DFT results

formula & symmetry & system & functional & remark & result \\
\hline
Co2GeSi & P21 & - & GGA-PBEsol & - & minimum first-shell distance around Si 2.298 Å; maximum distance from Si to its first-shell neighbors 2.798 Å \\
BaPbOS & R3m, rhombohedral & under uniaxial strain of +2% in the [0001] direction, other dimensions fixed & WC & - & theoretical energy band gap 1.9 eV \\
InCu7O4 & P2/m, monoclinic & +1.5% (100) biaxial strain & MACE-MPA-0 (machine-learned potential) & - & energy difference ΔE with respect to the unstrained lattice 1.066 meV per atom; direction-averaged in-plane stress σip (positive for tension) 0.794 GPa \\
Hf3ZrO8 & Amm2 & - & MACE-MPA-0 (machine-learned potential) & - & relative energy vs. I-42m ordering -0.082 meV per atom \\
Ni5Ga3 & Cmmm & - & GGA-PBEsol & - & maximum distance from Ni to its first-shell neighbors 2.624 Å \\
SrCaRu2O6 & I-42m, tetragonal & - & r²SCAN+rVV10 & - & mean density of states in a window of roughly ±0.2 eV centred on EF 0.284 states/eV per atom; spin polarization around the Fermi energy -96.24 %; maximum spin magnetic moment on a single atom 1.136 Bohr magnetons \\
HgCdSeTe & Pmm2, orthorhombic & fixed HgZnSeTe cell & DFT-LDA & without LO-TO splitting & highest Γ-point phonon frequency 223 cm-1 \\
Ga4SeS3 & - & sheet, +1.6% uniaxial strain in its plane, at right angles to a shortest lattice vector, other dimensions held & HSE06@PBE & doubtful & ionisation energy 6.6 eV \\